A gain peak (mostly the O-H stretch of OH bonded to Hf and Mo) in the infrared difference spectrum (after less before, reacting groups only, field normal to the surface, 20 cm-1 line width) of the step O-H* + MoO2Cl2 → O-MoO2Cl* + HCl on amorphous HfO2 surface model (OH coverage = 6.7 nm⁻²) (A_cell = 1.2 nm²) was studied in r2SCAN+rVV10 (remark: not checked against measurements; one small patch, and a learned potential made the glass; the product may have lower forms), where its IR intensity gain per cell, expressed as a single line of equal peak height equals 4.8 km/mol.
Within RPBE on r2SCAN geometries, Y diffusion by exchange with a vacancy in Nb4N3 (niobium nitride) (I4/mmm) (substitutional on the Nb site, paired with V_Nb) (remark: the same calculation in r2SCAN missed its lab check) is found to have an extrinsic diffusion activation energy (fixed vacancy concentration) of 3.52 eV.
A surface Mo atom (bonded to 10 Mo, and to Mg of the adsorbate; 0.1 Å below the adsorbate-free surface's top heavy atom) beside intact adsorbed MgCp2 on pristine Mo(110) (coverage 0.89 × 10¹⁴ cm⁻²) was studied in r2SCAN on r2SCAN+rVV10 geometries (remark: partly dissociated, with a bond stretched by over 18%), where its Bader atomic charge q(Mo) in the electronic ground state equals -0.48 e and its Bader charge of Mo with the core hole (hole charge included) equals -0.91 e.
Within collision-limit rate theory on ωB97M-V//ωB97X-D3(BJ), the gas-phase ligand-exchange reaction Ga(C2H5)F2 + Zn(C2H5)2 → Ga(C2H5)2F + Zn(C2H5)F (remark: not checked against measurements; no saddle was found, and the real rate may be far lower; the pair may be trapped as a complex) is found to have an upper bound on log10(k_∞/cm³ molecule⁻¹ s⁻¹) at 100 °C of -9.6, an upper bound on log10(k_∞/cm³ molecule⁻¹ s⁻¹) at 200 °C of -9.6, an upper bound on log10(k_∞/cm³ molecule⁻¹ s⁻¹) at 300 °C of -9.5 and an upper bound on log10(k_∞/cm³ molecule⁻¹ s⁻¹) at 400 °C of -9.5.